| compound | theory | remark | resistance-area product [fΩ m²] | electron reflection coefficient R (mean) [%] | Landauer conductance per unit area [×10¹⁵ S/m²] |
|---|---|---|---|---|---|
| (33-62) twin GB in MoP (WC prototype) | r2SCAN + Landauer transport | this method missed its lab check on pure metals' clean boundaries | 3.29 | 67.3 | 0.2043 |
| Σ13 (320)[001] symmetric tilt grain boundary in CsCl-type RuAl | LDA + Landauer transport | the same calculation in r2SCAN missed its lab check on pure metals' clean boundaries; may depend on the cell's size; its magnetic state is unsure | 1.02 | 58.1 | 0.5692 |